Computed values

Calculations on SrNiSeO6 (space group P312) (on the lattice of SrNiTeO6) with r²SCAN yield a lowest optical phonon at the zone centre (negative if imaginary) of 111.3 cm⁻¹, a mean electronic relative permittivity of 5.310 and a long-wavelength refractive index (mean over directions) of 2.304.

Calculations on TaCsO$_{3}$ (space group Cmmm, #65) with GGA-PBEsol yield a lowest optical phonon at the zone centre (negative if imaginary) of -130.0 cm⁻¹.

Calculations on Ag$_{3}$Mo (space group Pmmm, #47) with HSE yield a lowest optical phonon at the zone centre (negative if imaginary) of 57.12 cm⁻¹.

Calculations on CdZn4Se2Te3 (space group R3m) (on the lattice of CdZn4S2Te3) with r²SCAN yield a lowest optical phonon at the zone centre (negative if imaginary) of 25.01 cm⁻¹.

With SevenNet-l3i5 (machine-learned potential), we obtain for In4AsBi3 (space group R3m) a lowest optical phonon at the zone centre (negative if imaginary) of 20.87 cm⁻¹.

With r²SCAN, we obtain for SrSWO$_{6}$ (space group P3, #143) a lowest optical phonon at the zone centre (negative if imaginary) of 77.11 cm⁻¹.

With GGA-PBEsol, we obtain for AgCu$_{3}$Nb$_{6}$ (space group Amm2, #38) (-2.25% biaxial strain in the (010) plane, other dimensions held) a lowest optical phonon at the zone centre (negative if imaginary) of 57.01 cm⁻¹.

With PET-OMat-S (machine-learned potential), we obtain for AuCuSb2 (space group Amm2) a lowest optical phonon at the zone centre (negative if imaginary) of 50.77 cm⁻¹.

With rev-vdW-DF2, we obtain for MgGeO$_{3}$ (space group Pmma, #51) (remark: doubtful) a lowest optical phonon at the zone centre (negative if imaginary) of -62.41 cm⁻¹.

Calculations on Al$_{2}$Hf$_{4}$CB (space group P-3m1, #164) with PET-MAD-S 1.6 (machine-learned potential) yield a lowest optical phonon at the zone centre (negative if imaginary) of 50.81 cm⁻¹.

Calculations on Ni2AlSi (space group Fm-3m) with GGA-PBEsol yield a lowest optical phonon at the zone centre (negative if imaginary) of 152.4 cm⁻¹.

With GGA-PBEsol, we obtain for B2 FeCo (+2.4% biaxial strain in the (110) plane, other dimensions held) a lowest optical phonon at the zone centre (negative if imaginary) of 224.5 cm⁻¹.

Calculations on La4O4TeS (space group Cmmm) (+0.8% biaxial strain in the (100) plane) with r²SCAN yield a lowest optical phonon at the zone centre (negative if imaginary) of 44.74 cm⁻¹, a mean electronic relative permittivity of 5.631 and a long-wavelength refractive index (mean over directions) of 2.373.

Calculations on CaGe4O9 (space group C2) (-0.5% biaxial strain in the (010) plane) with r²SCAN yield a lowest optical phonon at the zone centre (negative if imaginary) of 102.7 cm⁻¹, a mean electronic relative permittivity of 3.272 and a long-wavelength refractive index (mean over directions) of 1.809.

Calculations on CsLiMnTe2 (space group I-4m2) (-0.8% biaxial strain in the (001) plane) with r²SCAN (remark: not the ground state) yield a lowest optical phonon at the zone centre (negative if imaginary) of 50.94 cm⁻¹.

Calculations on ZnPt$_{7}$ (space group Fm-3m, #225) with rev-vdW-DF2 yield a lowest optical phonon at the zone centre (negative if imaginary) of 75.03 cm⁻¹.

With r²SCAN, we obtain for Cu2ZnY2Se5 (space group Cm) a lowest optical phonon at the zone centre (negative if imaginary) of 21.96 cm⁻¹.

Calculations on VSrO$_{2}$ (space group R-3m, #166) with r²SCAN (remark: not the ground state) yield a lowest optical phonon at the zone centre (negative if imaginary) of 159.8 cm⁻¹.

With HSE, we obtain for Ir$_{6}$Lu$_{2}$YCa$_{3}$ (space group Cmmm, #65) a lowest optical phonon at the zone centre (negative if imaginary) of 67.21 cm⁻¹.

With r²SCAN, we obtain for Au$_{3}$Cr (space group Pm-3m, #221) a lowest optical phonon at the zone centre (negative if imaginary) of 80.24 cm⁻¹.

With GGA-PBEsol, we obtain for AcInSe2 (space group R-3m) a lowest optical phonon at the zone centre (negative if imaginary) of 45.33 cm⁻¹.

With LDA, we obtain for GaPtPdTi (space group F-43m, #216) a lowest optical phonon at the zone centre (negative if imaginary) of 54.51 cm⁻¹.

With GGA-PBEsol, we obtain for Ba$_{4}$SeTe$_{3}$ (space group Pmmm, #47) (-2.4% biaxial strain in the (001) plane) a lowest optical phonon at the zone centre (negative if imaginary) of 36.12 cm⁻¹, a mean electronic relative permittivity of 6.262 and a long-wavelength refractive index (mean over directions) of 2.502.

With GGA-PBEsol, we obtain for ZnCsP (space group P6$_{3}$/mmc, #194) a lowest optical phonon at the zone centre (negative if imaginary) of 42.31 cm⁻¹.

Calculations on Ba$_{2}$N$_{2}$Br (space group C2/c, #15) (-1.6% uniaxial strain along [100]) with GGA-PBEsol yield a lowest optical phonon at the zone centre (negative if imaginary) of 63.72 cm⁻¹.

With GGA-PBEsol, we obtain for Hf3Si2 (space group P4/mbm) (-1% biaxial strain in the (001) plane) a lowest optical phonon at the zone centre (negative if imaginary) of 97.48 cm⁻¹.

With r²SCAN, we obtain for NiRhSr (space group Imma, #74) a lowest optical phonon at the zone centre (negative if imaginary) of 89.70 cm⁻¹.

Calculations on BeCdZn2S4 (space group R3m) (+1.5% biaxial strain in the (0001) plane) with r²SCAN yield a lowest optical phonon at the zone centre (negative if imaginary) of 43.15 cm⁻¹, a mean electronic relative permittivity of 5.338, a long-wavelength refractive index (mean over directions) of 2.310 and a birefringence (extraordinary less ordinary index) of 0.025.

Calculations on Y3IrNi2Al3 (space group P-62m) with PET-OMat-S (machine-learned potential) yield a lowest optical phonon at the zone centre (negative if imaginary) of 92.45 cm⁻¹.

Calculations on ZnPb$_{2}$I$_{6}$ (space group P-31m, #162) with rVV10 yield a lowest optical phonon at the zone centre (negative if imaginary) of 11.57 cm⁻¹.

Calculations on GeC (space group P-6m2, #187) (-3% biaxial strain in the (0001) plane) with GGA-PBEsol yield a lowest optical phonon at the zone centre (negative if imaginary) of 97.04 cm⁻¹.

With SevenNet-0 (machine-learned potential), we obtain for Au$_{2}$NbCd (space group P4/mmm, #123) a lowest optical phonon at the zone centre (negative if imaginary) of 48.62 cm⁻¹.